Within ωB97M-V/SMD//B3LYP-D4, water-induced Ta–O bond scission in aqueous TaO(OH)₂-OTaO(OH)₂ (a molecular model of Ta₂O₅) (3 further explicit waters, in pure water, hydrolysis) (remark: this method missed its lab check; the metal has fewer neighbors than in many solids, so may react far more easily than its film; the metal may hold too few waters; ωB97M-V's barriers on metals are below measured ones; forms with a further bridge, which can be much lower, were left out) is found to have a ΔG‡ at 25 °C (maximum rise in G from the reactants or any prior minimum) of 56.1 kJ mol⁻¹ and a common logarithm of the transition-state theory (TST) rate per bond per second in pure water at 25 °C of 3.0.